DFT results

compound, symmetry, case, functional, remark, result
V7In, I4/mmm, -, r2SCAN meta-GGA, -, calculated density 6.58 g/cc; cohesive energy Ec 4.40 eV per atom; DOS at the Fermi level 0.65 per eV per atom
LaBi2, Cmcm, -, r²SCAN+rVV10, -, calculated density 9.64 g/cc; energy above the lowest-energy combination of other phases 7 meV/atom; cohesive energy Ec 3.96 eV per atom; DOS at the Fermi level 0.43 per eV per atom
Sc4Bi3Te, Cmmm, -, r²SCAN+rVV10, 100% if the elements aren't told apart, dominant facet family's share of the equilibrium crystal shape (ECS) area 68 %
SmMnSbO, P4/nmm, -, r2SCAN meta-GGA, 4f levels left out, calculated Eg 0.55 eV
Th4PdAg, I422, -, r2SCAN meta-GGA, -, formation energy -0.28 eV per atom
Lu4GaS3, I4/mmm, -, r²SCAN+rVV10, -, calculated density 8.84 g/cc; energy above the lowest-energy combination of other phases -8 meV/atom; cohesive energy Ec 5.64 eV per atom; DOS at the Fermi level 0.20 per eV per atom
GdNi2Sn2(100) slab, P4/nmm, -, r2SCAN meta-GGA, -, specific surface energy 1.18 J/m2
SrIr2Ge2, I4/mmm, -, DFT (PBEsol), -, modulus of rigidity (G) 74 GPa; Young modulus 182 GPa
Ni2Pd4As3, Amm2, -, r2SCAN meta-GGA, -, calculated density 9.82 g/cc; energy above the lowest-energy combination of other phases 32 meV/atom; cohesive energy Ec 4.14 eV per atom; DOS at the Fermi level 0.60 per eV per atom
CoPtO2 delafossite(10-11) slab, -, non-spin-polarized, r2SCAN meta-GGA, -, specific surface energy 2.24 J/m2
RhGe15Te8Se8(1-11) slab, P1, -, r2SCAN meta-GGA, may be polar, specific surface energy 0.21 J/m2
olivine Mn2GeO4, -, -, r²SCAN+U, -, calculated Eg 1.88 eV